Crystal & Space group & System & Theory & Remark & Result \\
\hline
4H-SiC & P6_3mc, hexagonal & Pt_Si, hexagonal Si site, spin moment 0 μB in charge state +2 and 1 μB in charge state +1 & HISS & such values missed their lab check & classical (Franck-Condon) emission energy for radiative electron capture at charge +2 2.62 eV; vertical defect-to-conduction-band transition energy, initial charge +1 3.27 eV; classical (Franck-Condon) emission energy for radiative hole capture at charge +1 0.41 eV; E_opt (vertical), hole photoionization to the valence band from charge +2 1.06 eV \\
In-Ga-Zn oxide (amorphous, 4:1:1 metal atomic ratio) & - & O atom (bonded to 2 In, 1 Ga and 1 Zn at 1.89 to 2.37 Å), pristine structure from quench run 2 & HSE06 on r²SCAN geometries & such values missed their lab check; a learned potential made the glass & ¹⁷O NMR quadrupolar coupling parameter C_Q 1.05 MHz \\